DFT results

With r2SCAN+D3(BJ), we obtain for InTe [R3m] (-4.5% biaxial strain in the (0001) plane) an out-of-plane strain ε⊥ for the (0001) orientation of 3.178 %. With HSE06, we obtain for trigonal Zn5HgS2Te4 [P3m1, no. 156] a calculated bandgap of 0.63 eV. Calculations on GaAlB3N5 [R3m] (-0.75% biaxial strain in the (0001) plane) with SevenNet-l3i5 (machine-learned potential) yield a cell volume per atom of 7.8 Å3/atom. Calculations on CaGaAlSe2S2 [P21] (-1.6% biaxial strain in the (010) plane) with r2SCAN yield a strain energy Es of 4.593 meV per atom and an average in-plane stress (tensile positive) of -1.911 GPa.